First-principles data

| Crystal | Space group | System | Functional | Remark | Surface formation energy [J/m2] |
|---|---|---|---|---|---|
| Sr<sub>9</sub>Sn<sub>3</sub>N<sub>2</sub>(10-10) | P-3m1 | - | r²SCAN | - | 0.61 |
| UCoSn(11-21) | P-62m | - | r²SCAN | - | 1.16 |
| CuMg2AlSe4 | Pmn21 | (010) surface | r²SCAN | - | 0.47 |
| K<sub>3</sub>In<sub>3</sub>Bi<sub>2</sub>(101) | Cmcm | - | r²SCAN | perhaps lowered by a distortion | 0.20 |
| ThPtSi(10-12) | P-6m2 | - | r²SCAN | - | 1.54 |
| MnP-type PtGe | Pnma | (101) surface | r2SCAN+rVV10 | - | 1.43 |
| ZnGa<sub>2</sub>GeN<sub>4</sub>(112) | I-42m | - | r2SCAN+rVV10 | may be polar | 2.75 |
| NbPd<sub>7</sub>(112) | I4/mmm | - | r²SCAN | - | 1.87 |